Computed values

tetragonal TiCo₂Pt (space group P4/mmm) | BEEF-vdW | computed band gap: 0.0 eV
AgAuIn4 (space group P-6m2), 3 + 3 superlattice | HSE12s | computed band gap: 0.0 eV
hexagonal RbZnP (space group P6₃/mmc) | HSEsol | computed band gap: 1.4 eV
trigonal HfNbSe₂Te₂ (space group P3m1) | LAK | computed band gap: 0.0 eV
cubic HfTiCr₄ (space group F4̄3m), 1 + 1 superlattice | HISS | computed band gap: 0.0 eV
trigonal La₂AuZnSiGe (space group P3m1), 2 + 2 superlattice | DFT-PBEsol | computed band gap: 0.0 eV
hexagonal Ga₂TeS (space group P6₃mc) | HSE06+D3 | computed band gap: 1.4 eV
monoclinic GaVO₄ (space group P2/c) | PBEsol+DMFT | computed band gap: 2.3 eV
Ti2AgAu (space group P2/m), 4 + 4 superlattice | HISS | computed band gap: 0.0 eV
rhombohedral ZnSiO₃ (space group R3c) | DFT-HSE06 | computed band gap: 5.8 eV
BaSrMg2Co2Ga4 (space group P4/mmm), 1 + 1 superlattice | DFT-PBEsol | computed band gap: 0.0 eV
hexagonal LaAgPb (space group P6₃mc) | DFT-r2SCAN | computed band gap: 0.0 eV